DFT results

Task: estimate the revPBE0 result for Pb2SeS3 (space group Pma2) (remark: doubtful: it includes the strain energy of another functional's geometry).
Answer: E − E(Fmm2 ordering) -0.444 meV per atom

Q: What does optPBE-vdW give for Cu₂ZnTiS₂Se₂ (space group Ama2, No. 40) (remark: doubtful: it includes the strain energy of another functional's geometry)?
A: The E − E(Fmm2 ordering) is 67.42 meV per atom.

Q: What does HSE give for SnAl₂GeP₄ (space group Amm2, No. 38) (Amm2 configuration, 100% heteroatomic pairs) (remark: doubtful: it includes the strain energy of another functional's geometry)?
A: The E − E(Fmm2 ordering) is 6.664 meV per atom.

Task: estimate the GGA-PBEsol result for Li2HgSnS2Te2 (space group C2).
Answer: E − E(Fmm2 ordering) -12.34 meV per atom

Q: What does HSE06+D3(BJ) give for Hf₄Ni₄BiSb₃ (space group Amm2, No. 38) (remark: doubtful: it includes the strain energy of another functional's geometry)?
A: The E − E(Fmm2 ordering) is 3.151 meV per atom.

Q: What does r²SCAN+D3(BJ) give for Zr₄N₄AtI₃ (space group Amm2, No. 38)?
A: The E − E(Fmm2 ordering) is 0.478 meV per atom.

Task: estimate the MEAM (force field) result for Cr₃FeCo₄ (space group Pmm2, No. 25).
Answer: E − E(Fmm2 ordering) -0.872 meV per atom

Q: What does r²SCAN+D3(BJ) give for Ag₂HgSnS₂Se₂ (space group Amm2, No. 38) (remark: doubtful: it includes the strain energy of another functional's geometry)?
A: The E − E(Fmm2 ordering) is 0.433 meV per atom.

Q: What does HSE give for Mn₃Al₃SiGe₂ (space group Amm2, No. 38)?
A: The E − E(Fmm2 ordering) is 0.176 meV per atom.

Q: What does BEEF-vdW give for Ag₂ZnSnS₂Te₂ (space group Ama2, No. 40) (remark: doubtful: it includes the strain energy of another functional's geometry)?
A: The E − E(Fmm2 ordering) is 50.06 meV per atom.

Q: What does r²SCAN give for Li2CdGeSe2Te2 (space group Aem2)?
A: The E − E(Fmm2 ordering) is 99.88 meV per atom.

Task: estimate the HSE result for Na₄C₄P₃N (space group Fmm2, No. 42) (atomic ordering with C2 symmetry).
Answer: E − E(Fmm2 ordering) -4.282 meV per atom

Task: estimate the LDA result for Ag2HgGeSe2Te2 (space group Ama2) (remark: doubtful: it includes the strain energy of another functional's geometry).
Answer: E − E(Fmm2 ordering) 79.00 meV per atom

Q: What does r²SCAN+D3(BJ) give for Zr₄N₄BrClI₂ (space group C2, No. 5)?
A: The E − E(Fmm2 ordering) is -8.900 meV per atom.

Q: What does LAK give for Cd₂Zn₂SeTe₃ (space group Pmm2, No. 25) (remark: doubtful: it includes the strain energy of another functional's geometry)?
A: The E − E(Fmm2 ordering) is 2.780 meV per atom.

Task: estimate the HSE result for Ag₃ZrSe₄ (space group Amm2, No. 38) (remark: doubtful: it includes the strain energy of another functional's geometry).
Answer: E − E(Fmm2 ordering) 18.34 meV per atom

Q: What does HSE give for PbHg₃S₂Se₂ (space group Pmm2, No. 25) (atomic ordering with Amm2 symmetry)?
A: The E − E(Fmm2 ordering) is 10.18 meV per atom.

Task: estimate the GGA-PBEsol result for Cu₂CdSnS₂Se₂ (space group Pc, No. 7).
Answer: E − E(Fmm2 ordering) -2.184 meV per atom

Q: What does GGA-PBEsol give for Cu₂HgGeSe₂Te₂ (space group P1, No. 1)?
A: The E − E(Fmm2 ordering) is -3.242 meV per atom.

Task: estimate the HSE result for In₃AlP₂Sb₂ (space group Pm, No. 6) (remark: doubtful: it includes the strain energy of another functional's geometry).
Answer: E − E(Fmm2 ordering) 11.76 meV per atom

Q: What does BLYP give for Ir₄CuNi₃ (space group Amm2, No. 38) (remark: doubtful: it includes the strain energy of another functional's geometry)?
A: The E − E(Fmm2 ordering) is -1.265 meV per atom.

Task: estimate the r²SCAN result for Cu₂HgSiSe₂Te₂ (space group C2, No. 5).
Answer: E − E(Fmm2 ordering) 22.45 meV per atom

Q: What does optB86b-vdW give for In₂Ga₂Te₃S (space group Cmmm, No. 65) (remark: doubtful: it includes the strain energy of another functional's geometry)?
A: The E − E(Fmm2 ordering) is -2.069 meV per atom.

Q: What does HSE give for Ag₂SnSiTe₄ (space group C2, No. 5) (remark: doubtful: it includes the strain energy of another functional's geometry)?
A: The E − E(Fmm2 ordering) is 53.95 meV per atom.

Task: estimate the GGA-PBEsol result for AgHg₂InSe₂S₂ (space group Pc, No. 7).
Answer: E − E(Fmm2 ordering) -2.036 meV per atom

Q: What does OFR2 give for Ti₃NbSi₂ (space group Cmme, No. 67) (remark: doubtful: it includes the strain energy of another functional's geometry)?
A: The E − E(Fmm2 ordering) is 8.053 meV per atom.

Task: estimate the HSE result for Li2CdSiS2Se2 (space group Cc) (remark: doubtful: it includes the strain energy of another functional's geometry).
Answer: E − E(Fmm2 ordering) -1.492 meV per atom

Q: What does PBEsol+D3 give for Li₂HgSiS₂Se₂ (space group C2, No. 5) (remark: doubtful: it includes the strain energy of another functional's geometry)?
A: The E − E(Fmm2 ordering) is 2.593 meV per atom.

Task: estimate the HSE result for Ag₂CdSiSe₂Te₂ (space group Pm, No. 6).
Answer: E − E(Fmm2 ordering) -1.235 meV per atom

Task: estimate the OFR2 result for Ag₂GeSiTe₄ (space group Ama2, No. 40) (remark: doubtful: it includes the strain energy of another functional's geometry).
Answer: E − E(Fmm2 ordering) 38.25 meV per atom